DFT results

Q: What does transition-state theory on optB88-vdW//r2SCAN+rVV10 give for the reaction BuNH2 → C4H10N* + H* (by N-H scission, opening one of the surface's Si-O bonds; BuNH2 = butylamine) on methylated amorphous SiO2 with 2.8 Si-CH3/nm² and 1.4 OH/nm² (model of SiOCH) (1.45 nm² cell, gas at 10 Pa) (remark: r2SCAN+rVV10 missed its lab check on sticking probabilities; a lower path may exist; one patch of a glass that a learned potential made; the slab may have a lower form; with estimated vibrations)?
A: The log10 of the rate constant of the reaction from the adsorbed state in s⁻¹ (250 °C) is -2.4.

Q: What does scalar-relativistic r2SCAN give for the O + Cd system (two neutral atoms in free space) (lowest electronic state found)?
A: The energy of the next electron configuration found above the lowest (1.8 Å apart) is 0.27 eV and the energy of the next electron configuration found above the lowest (2 Å apart) is 0.41 eV.

Q: What does ωB97M-V without VV10//ωB97X-D3(BJ) give for gaseous W(OMe)4 (name: tetramethoxotungsten) (remark: not checked against measurements)?
A: The mean static electronic polarizability is 18.2 Å³.

Q: What does r2SCAN+rVV10//rev-vdW-DF2 give for the elementary step BBr(ads) + H(ads) → HBr(ads) + B(ads) on Mo(321) (remark: not checked against measurements)?
A: The reaction energy (each species adsorbed separately) is 1.85 eV.

Q: What does r2SCAN-D4/SMD//B3LYP-D4 give for the aqueous cleavage of the Si-O bond of Si(OSi(OH)3)2(OH)-OSi(OH)3 (a cluster model of SiO2) by OH⁻ (3 further explicit waters, etchant at 1 mol/L, associative path) (remark: this method missed its lab check; in ωB97M-V/SMD it lies below a neighboring minimum, so is no barrier from that side)?
A: The Gibbs energy of the first transition state relative to the separated reactants (Si-O forms, 25 °C) is 11.2 kJ/mol and the Gibbs energy of the second transition state relative to the separated reactants (H transfer, 25 °C) is -1.0 kJ/mol.

Task: estimate the r2SCAN-D4//ωB97X-D3(BJ) result for the gas-phase dissociation BaS → Ba + S (remark: not checked against measurements).
Answer: bond dissociation energy at 0 K 4.99 eV

Task: estimate the ωB97M-V/SMD//B3LYP-D4 with 12 explicit outer waters and a learned potential's vibrations result for the aqueous conversion of [Ga(H2P2O7)(H2O)4]⁺ (octahedral, singlet, ligand bound by 2 phosphoryl O, protonated at phosphoryl O ×2) to [Ga(H2P2O7)(H2O)5]⁺ (octahedral, singlet, ligand bound by 1 phosphoryl O, protonated at phosphoryl O ×2) (balanced by liquid water; ligand, in any protonation state: pyrophosphate) (remark: not checked against measurements; unsure by about 10 kJ/mol).
Answer: standard Gibbs energy change at 25 °C 15.0 kJ/mol

Task: estimate the r2SCAN meta-GGA result for an O atom (bonded to 1 In and 2 Ga; 3.42 Å from the defect) at interstitial H (charge +1; as a hydroxyl; nearest metals Ga at 2.5 Å, Ga at 2.7 Å, In at 2.8 Å, Ga at 3.3 Å and Ga at 3.9 Å) in a-InGaZnO4 (low density, 4.75 g/cc) (remark: such values missed their lab check; a learned potential made the glass; includes a lasting rearrangement of the glass).
Answer: quadrupole coupling C_Q of ¹⁷O 7.05 MHz and field-gradient asymmetry η 0.14

Q: What does GGA-PBEsol give for the band of the bend of CH bonded to three Si (2 modes per cell) at the reacting site before the step H* + H* → H2(g) (at an atom of a step's edge and the lower terrace's nearest (C-H and Si-H); with very narrow terraces) on H-covered 4H-SiC(0001) with bilayer steps (2.6 nm² cell) (remark: not checked against measurements)?
A: The infrared intensity (per cell, field normal to the surface) is 12 km/mol.

Task: estimate the r2SCAN meta-GGA result for symmetric [1-210] tilt GB on the (30-34) plane in hcp Os (remark: not checked against measurements).
Answer: work of separation to the crystal's plain, relaxed faces 5.50 J/m² and work of cleaving the perfect crystal on the boundary's planes 7.83 J/m²

Task: estimate the r2SCAN + T-matrix and Boltzmann transport result for a substitutional O impurity in C [Fd-3m] (charge +2, no free-carrier scattering, 1e20 defects/cm³) (remark: this method missed its lab check on dopants that give free carriers).
Answer: lattice thermal conductivity at 300 K (free paths limited by boundaries to 20 nm) 66.4 W/(m K), lattice thermal conductivity at 300 K (free paths limited by boundaries to 100 nm) 193 W/(m K) and lattice thermal conductivity at 300 K (free paths limited by boundaries to 1000 nm) 398 W/(m K)

Q: What does ωB97M-V//ωB97X-D3(BJ) give for the gas-phase ion-pair formation e⁻ + ZnMe(NHMe) → Zn(NHMe)⁺ + CH3⁻ + e⁻ (remark: not checked against measurements; a ground state's spin is unsure)?
A: The thermochemical threshold energy at 0 K is 10.95 eV.

Task: estimate the r2SCAN-D4//PBE0-D3(BJ) result for the gas-phase reaction ZnCl2(OH2) → ZnCl2 + H2O (remark: not checked against measurements).
Answer: bond dissociation enthalpy at 298 K 57.6 kJ/mol

Task: estimate the r2SCAN+rVV10 result for tetragonal (P42/nmc) HfO2 with Co on 6.25% of the cation sites and compensating vacancies on 3.12% of the O sites (stress-free, one quasi-random Hf30Co2O62 cell) (remark: not checked against measurements; the tetragonal cell is distorted, and is tetragonal only on average).
Answer: Hill bulk modulus 177 GPa and Hill shear modulus 73 GPa

Q: What does HSE06 on r2SCAN geometries give for As-substituted 3C-SiC (F-43m) at a doping level of 1.8×10²¹ atoms/cm³ (3.7% of Si lattice positions) (periodic array of neutral dopants, at the undoped r2SCAN lattice, no spin-orbit coupling) (remark: not checked against measurements)?
A: The shift of the valence band edge on doping (aligned at the host's cores) is -0.061 eV, the spectral weight kept by the valence band edge is 99 %, the share of the valence band edge on As is 0.7 %, the shift of the conduction band edge on doping (aligned at the host's cores) is -0.129 eV, the spectral weight kept by the conduction band edge is 100 % and the share of the conduction band edge on As is 4.3 %.

Q: What does GGA-PBEsol give for a vacancy on the Al sublattice at the Al/Sc-terminated (211) facet of L1_2-type Al3Sc (ideal cut, lowest-energy termination) (remark: the same calculation in r2SCAN missed its lab check on pure metals' adatoms)?
A: The migration barrier (along [01-1]) is 1.15 eV and the activation energy of diffusion, formation plus migration (along [01-1], stoichiometric crystal at 300 °C) is 1.83 eV.

Task: estimate the scalar-relativistic r2SCAN result for an isolated pair of neutral Mo and Pb atoms (lowest electronic state found, the interaction energy over the bare nuclei's repulsion) (remark: not checked against measurements).
Answer: screening function (0.9 Å apart) 0.00840 and screening function (1 Å apart) 0.00591

Q: What does rev-vdW-DF2 give for trifluoroacetylacetone (enol) adsorbed on bare Ru(0001) (coverage 0.99 per nm², intact) (remark: the same calculation in r2SCAN+rVV10 missed its lab check)?
A: The adsorption energy (negative if bound) is -2.07 eV.

Task: estimate the r2SCAN+rVV10 result for SiMe4 adsorbed on Si(110), with one H on each top Si atom (coverage 0.80 per nm², intact).
Answer: shortest nonbonded distance from adsorbate H to surface H 2.38 Å

Q: What does rev-vdW-DF2 give for the reaction Ta((CH3)3CNH)(NH)* + H* → Ta(NH)* + (CH3)3CNH2* on N-terminated ε-TaN(10-11) (remark: the saddle is only one stage's, and another may be higher; DFT didn't follow the whole path)?
A: The Ta-N distance in the transition state (breaking bond) is 3.31 Å, the N-H distance in the transition state (forming bond) is 1.03 Å, the magnitude of the transition state's imaginary frequency (rigid slab) is 113 cm-1, the net Bader charge on the adsorbate in the transition state is 0.52 e and the zero-point correction to the forward barrier is 0.08 eV.

Task: estimate the ωB97M-V//ωB97X-D3(BJ) result for gaseous MnI (name: manganese monoiodide) (remark: not checked against measurements; probably a little low, as the bonds to iodine come out too short).
Answer: vertical electron affinity 1.58 eV and anion vertical detachment energy 1.94 eV

Task: estimate the ωB97M-V//ωB97X-D3(BJ) result for the gas-phase dissociation GeBrI2⁻ → GeI2⁻ + Br (remark: not checked against measurements).
Answer: dissociation energy at 0 K 3.50 eV

Task: estimate the PBE0-D3(BJ)//ωB97X-D3(BJ) result for the gas-phase ion-pair formation e⁻ + SnMe2Br2 → SnMe2Br⁺ + Br⁻ + e⁻ (remark: not checked against measurements).
Answer: thermochemical threshold energy at 0 K 7.09 eV

Task: estimate the r2SCAN meta-GGA result for an extra K atom in hydrogenated amorphous silicon carbonitride (SiCN:H) with 39% H (charge +1, mean over cells) (remark: not checked against measurements; the glass is a bond-switching model).
Answer: barrier to migrate 10 Å from its lowest site 0.79 eV

Task: estimate the transition-state theory on ωB97M-V//r2SCAN+rVV10 result for dimethylbis(methylcyclopentadienyl)hafnium adsorbed on non-crystalline Al2O3 with 7.2 surface OH groups per square nanometer (2.22 nm² cell, gas at 10 Pa) (remark: not checked against measurements; includes a surface proton's move; one patch of a glass that a learned potential made; the slab has a lower form).
Answer: log10 of the equilibrium fractional coverage by the intact molecule, ignoring reactions (250 °C) -4.2

Q: What does ωB97X-D3(BJ) give for the transition state of the gas-phase ligand exchange SiH3N(CH3)2 + Al(C2H5)3 → SiH2(CH2CH3)(N(CH3)2) + AlH(C2H5)2 (singlet path)?
A: The Al-H distance (forming bond) is 1.69 Å and the Al-H Mayer bond order (forming bond) is 0.42.

Task: estimate the LAK on r2SCAN geometries result for an O atom (bonded to 3 In and 1 Zn; 3.06 Å from the defect) at interstitial H (charge -1; as a hydroxyl; nearest metals Zn at 2.6 Å, Ga at 2.6 Å, In at 2.8 Å, Ga at 2.9 Å and Zn at 3.3 Å) in amorphous indium gallium zinc oxide with an atomic ratio of In:Ga:Zn = 3:2:1 (remark: such values missed their lab check; a learned potential made the glass; metals trap two of the electrons, and in HSE06 such forms are almost never as stable as charge +1; includes a lasting rearrangement of the glass).
Answer: quadrupole coupling C_Q of ¹⁷O 1.62 MHz

Q: What does ωB97M-V//ωB97X-D3(BJ) give for the gas-phase dissociation AlMe(dmae) → AlMe + dmae (dmae: 2-dimethylaminoethoxo) (remark: not checked against measurements)?
A: The bond dissociation energy at 0 K is 3.87 eV.

Q: What does B2GP-PLYP-D3(BJ)//ωB97X-D3(BJ) give for gaseous InMe3(PH3) (name: trimethyl(phosphine)indium) (remark: not checked against measurements)?
A: The vertical ionization energy is 8.47 eV, the adiabatic ionization energy is 7.49 eV, the adiabatic electron affinity (the anion is in loosely held pieces) is -0.05 eV and the anion vertical detachment energy (the anion is in loosely held pieces) is 0.98 eV.

Task: estimate the harmonic transition-state theory on optB88-vdW//rev-vdW-DF2 result for SiF4(a) → SiF3(a) + F(a) on the Si-terminated (112) face of the tetragonal polymorph of MoSi2 (remark: the same calculation in rev-vdW-DF2 missed its lab check on barriers; DFT didn't follow the whole path).
Answer: log10 of the forward rate constant in s⁻¹ (200 °C) 3.3, log10 of the forward rate constant in s⁻¹ (300 °C) 4.7, log10 of the forward rate constant in s⁻¹ (400 °C) 5.7, log10 of the backward rate constant in s⁻¹ (300 °C, per site at unit coverages) -3.5 and log10 of the reaction probability per collision from the gas (300 °C) -7.9

Task: estimate the r2SCAN-D4//ωB97X-D3(BJ) result for the protonolysis reaction BBr3(g) + HI(g) → BBr2I(g) + HBr(g) (remark: the same calculation in ωB97M-V missed its lab check on activation energies).
Answer: activation enthalpy at 298 K (from separated reactants, singlet path) 72.9 kJ/mol

Q: What does r2SCAN-D4//PBE0-D3(BJ) give for the gas-phase reaction Mo(NEt2)5 → Mo(NHEt)(NEt2)4 + C2H4 (remark: not checked against measurements)?
A: The reaction enthalpy at 298 K is 43.0 kJ/mol.